{"compound": "Ho₄OsCu₃", "space_group": "Pm, #6", "method": "r²SCAN", "remark": "4f moments left out", "net magnetization [Bohr magnetons per atom]": 0.00}